Compound & Functional & Energy from the start [eV] \\
\hline
Si: the Si(001) surface with 1 O, 1 Si and 1 H added, structure f5dd26 & PBEsol & 1.23 \\